formula & space group & system & functional & remark & phonon thermal conductivity at 300 K with mean free paths limited to 20 nm by boundary scattering [W/m·K] & phonon thermal conductivity at 300 K with mean free paths limited to 100 nm by boundary scattering [W/m·K] & phonon thermal conductivity at 300 K with mean free paths limited to 1000 nm by boundary scattering [W/m·K] \\
\hline
3C-SiC & F-43m & interstitial Ni, neutral, 1e20 defects/cm³ & r2SCAN + T-matrix and Boltzmann transport & this method missed its lab check; may not be converged in the phonon mesh & 31.5 & 72.0 & 119 \\